At the DD-r2SCANH level, C1 O3 Sr1 (space group R3m, No. 160) shows a theoretical band gap of 8.46 eV.